Computed values

formula	space group	case	functional	result	expt.
Ag2CdS2Se2Sn(100) surface	C2	-	r²SCAN+rVV10	surface formation energy 0.3 J/m^2	-
ilmenite-type CuVO3	R-3	temperature: 900, bands: hse06, doping: 19	Boltzmann transport with scattering in proportion to the density of states (r²SCAN's bands fitted to HSE06's, with spin-orbit coupling)	n-type Seebeck coefficient S (10¹⁹ cm⁻³, 900 K, DOS-proportional scattering) -628 μV K⁻¹; Seebeck coefficient α at nh = 10¹⁹ cm⁻³ and T = 900 K with relaxation time τ ∝ 1/DOS 683 μV K⁻¹	-
Al9Ba5	R-3m	-	DFT (r2SCAN)	cell volume per atom 28 Å3/atom	-
tetragonal Ta	P42/mnm	-	linear response in r²SCAN	electron-phonon coupling strength 0.65	Ta (Im-3m): electron–phonon coupling constant 0.69 (empirical, from tunnelling or Tc measurements)